Hf3CoIrCuInSb2 [P3m1]
functional: r2SCAN
ΔE_f: -0.6 eV per atom